Calculated properties

We ran r2SCAN on ordered Si0.5Ge0.5 (space group Pmma, #51) (+4.5% biaxial strain in (010), no Poisson relaxation) and found that its strain energy E_s is 51.34 meV atom⁻¹ and its ⟨σ_∥⟩ (tension positive) is 7.838 GPa. When Au4SnSiS6 (space group Cm) is calculated with SevenNet-0+D3(BJ) (machine-learned potential), the bulk modulus B_0 is 21 GPa. When Ag3SbS2Te2 (space group C2, #5) is calculated with r2SCAN, the atomic volume is 28 Å³/atom. When CdCuOS (space group P4/nmm) (+1.5% biaxial strain in the (100) plane) is calculated with r2SCAN+SOC, the mean density of states in a window of roughly ±0.2 eV centred on E_F is 0.243 states/eV per atom, the strain energy E_s is 2.093 meV atom⁻¹ and the ⟨σ_∥⟩ (tension positive) is 1.514 GPa. We ran r2SCAN on Au2AgCoIn2 (space group C2, #5) (remark: not the ground state; doubtful: the cell may not be fully relaxed; without LO-TO splitting) and found that its top zone-centre optical mode is 207 cm-1. When YAlN2 (space group P3m1, #156) (biaxial ε_∥ = -1.5%, (10-10) plane) is calculated with DD-RSH-CAM, the calculated smallest valence-to-conduction band gap at the same k-point is 3.826 eV. We ran WC on Zr2RuIn (space group P4/mmm, #123) (under 16 GPa pressure) and found that its atomic volume is 18 Å³/atom. We ran mBEEF on BeHgZn2S4 (space group R3m, #160) and found that its calculated smallest valence-to-conduction band gap at the same k-point is 1.593 eV. We ran rVV10 on NbMo2Se2Te4 (space group P3m1, #156) and found that its mean density of states in a window of roughly ±0.2 eV centred on E_F is 0.568 states/eV per atom. We ran PBEsol on Pt2CuGa (space group I4/mmm) and found that its Debye characteristic temperature from elastic data is 296.7 K. We ran r2SCAN on TiWMoIr (space group F-43m, #216) and found that its λ_ep is 0.759 and its conduction-electron mean free path at room temperature is 2.631 nm. We ran r2SCAN on BaLaZn2Si2 (space group P-3m1, #164) (biaxial ε_∥ = -2%, (0001) plane) and found that its lattice constant a is 4.186 Å, its c lattice constant is 9.455 Å, its calculated density is 5.361 g/cm³, its mean nearest-neighbour distance is 2.738 Å, its shortest bond length from La to its first coordination sphere is 3.238 Å and its longest La bond length in the first coordination shell is 3.242 Å.